Calculated properties

Task: estimate the PBEsol result for ZrMo3N4 (C2/m, monoclinic).
Answer: average Mo-site bond length (6 nearest neighbors) 2.197 Å

Q: What does PBE give for WMoO4 (P2/c, monoclinic)?
A: The average Mo-site bond length (6 nearest neighbors) is 2.040 Å.

Task: estimate the rev-vdW-DF2 result for Mo2Sn2S5Se3 (Cm, monoclinic).
Answer: average Mo-site bond length (6 nearest neighbors) 2.477 Å

Task: estimate the PBEsol result for Mo4Se7Te (Cm, monoclinic).
Answer: average Mo-site bond length (6 nearest neighbors) 2.574 Å